Crystal	Space group	System	Theory	Remark	Result
orthorhombic Li₂B₂S₅	Cmcm	B-site Si, 1-in-8 replacement	PBEsol+D3(BJ)	-	net spin moment of the cell 1 μB; largest spin moment on one atom 0.302 μB
wurtzite CdSe	P63mc	Ti substituting for Cd, 12.5% Ti	AM05	-	net spin moment of the cell 1.903 μB; largest spin moment on one atom 1.427 μB
W2Mo2STe7	P3m1	neutral Te vacancy (site 6 of 7), 36-atom cell	LDA	doubtful: the moment doesn't fit the electron count, so bands are partly filled on this k-mesh	net spin moment of the cell 0.560 μB; largest spin moment on one atom 0.150 μB
orthorhombic Rb₂Li₄SbBi	Pmm2	neutral Li-on-Sb antisite, cell size N_atoms = 32	BEEF-vdW	-	net spin moment of the cell 2 μB; largest spin moment on one atom 0.025 μB
tetragonal LiAlO₂ (lithium metaaluminate)	I4₁/amd	Al-site Cd, 1-in-10 replacement	vdW-DF-cx	-	net spin moment of the cell 1 μB; largest spin moment on one atom 0.214 μB
rhombohedral SnSb₂Te₄	R3̄m	Sn-site Nb, 1-in-4 replacement	GGA-PBEsol	doubtful: the run may have ended in a false, metastable or unconverged electronic or spin state	net spin moment of the cell 0.000 μB; largest spin moment on one atom 0.000 μB
orthorhombic YInZnS₃	Cmcm	neutral Zn-on-In antisite, cell size N_atoms = 36	HLE17	-	net spin moment of the cell 0.990 μB; largest spin moment on one atom 0.392 μB
tetragonal ThNAt	P4/nmm	neutral Th vacancy, cell size N_atoms = 24	rVV10	doubtful: the moment doesn't fit the electron count, so bands are partly filled on this k-mesh	net spin moment of the cell 2.665 μB; largest spin moment on one atom 0.308 μB
cubic Rb₂NaTlF₆	Fm3̄m	Tl-site Pb, 1-in-4 replacement	optB88-vdW	-	net spin moment of the cell 1 μB; largest spin moment on one atom 0.304 μB
MgCu2P2O8	P1	Ge substituting for P (site 2 of 2), 1 in 8	GGA-PBEsol	-	net spin moment of the cell 1 μB; largest spin moment on one atom 0.616 μB
β-YDS	-	Si-site Fe, 1-in-6 replacement	PBEsol+U	-	net spin moment of the cell 4 μB; largest spin moment on one atom 3.701 μB
YMn3Al4O12	Im-3	Cd substituting for Mn, 1 in 6	LDA+U	not the ground state; doubtful	net spin moment of the cell 19 μB
monoclinic ZrSe₂Br₂	C2/m	Zr-site Nb, 1-in-10 replacement	r²SCAN+rVV10	-	net spin moment of the cell 1 μB; largest spin moment on one atom 0.656 μB
CaCoS2O8	C2/m	neutral H interstitial, 36-atom cell	GGA-PBEsol	-	net spin moment of the cell 8 μB; largest spin moment on one atom 2.356 μB
monoclinic In₄Ga₄SeTe₇	Pm	Ga-site Ge (site 2 of 4), 1-in-8 replacement	r²SCAN+D3(BJ)	doubtful: the moment doesn't fit the electron count, so bands are partly filled on this k-mesh	net spin moment of the cell 0.556 μB; largest spin moment on one atom 0.092 μB
CrVO4-type indium orthophosphate	-	In-site Ge, 1-in-6 replacement	r²SCAN	-	net spin moment of the cell 1 μB; largest spin moment on one atom 0.288 μB
RbGeBr2I	P21/m	neutral Rb vacancy, 30-atom cell	LDA	-	net spin moment of the cell 0.984 μB; largest spin moment on one atom 0.201 μB
zinc-blende CdTe	F-43m	Re substituting for Cd, 1 in 16	BLYP+U	doubtful	net spin moment of the cell 0.749 μB; largest spin moment on one atom 0.405 μB
AlN	F-43m	Li substituting for Al, 1 in 27	PBEsol+SOC	-	net spin moment of the cell 1.998 μB; largest spin moment on one atom 0.253 μB; largest orbital moment on one atom, in size 0.001 μB
orthorhombic ordered Sc₀.₅Al₀.₅N	Pmc2₁	neutral interstitial Al, cell size N_atoms = 32	LDA	doubtful	net spin moment of the cell 0.004 μB; largest spin moment on one atom 0.000 μB
trigonal CsVS₂O₈	P3̄	neutral O vacancy (2-fold site), cell size N_atoms = 36	GGA-PBEsol	-	net spin moment of the cell 6 μB; largest spin moment on one atom 1.661 μB
tetragonal CuFeSe₂ (copper iron diselenide)	P4̄2m	Cu-site Mg (6-fold site), 1-in-8 replacement	r²SCAN+rVV10	-	net spin moment of the cell 1 μB; largest spin moment on one atom 3.474 μB
rhombohedral Al₇PAs₆	R3m	neutral As vacancy (site 4 of 6), cell size N_atoms = 42	LDA	doubtful: the moment doesn't fit the electron count, so bands are partly filled on this k-mesh	net spin moment of the cell 0.749 μB; largest spin moment on one atom 0.242 μB
monoclinic Zn₂Ti₃O₈	C2/m	neutral Li interstitial defect, cell size N_atoms = 26	GGA-PBEsol	doubtful: the moment doesn't fit the electron count, so bands are partly filled on this k-mesh	net spin moment of the cell 0.793 μB; largest spin moment on one atom 0.141 μB